Calculated properties

r²SCAN run on low-density amorphous structure of InGaZnO₄ at 4.75 grams per cubic centimetre, H atom (neighbours Zn at 1.63 Å (which has 2 O), In at 1.97 Å (5 O); nearest O at 2.86 and 2.88 Å) at an O vacancy holding one H (charge 0; as H on metal; the missing O was bonded to 2 In and 1 Zn; nearest metals Zn at 1.7 Å, In at 2.3 Å, In at 2.4 Å, Ga at 3.2 Å and Ga at 3.7 Å) (remark: a learned potential made the glass; this form is never the stable one in HSE06) finished: net s spin on the atom (in its PAW sphere) = 0.024 electrons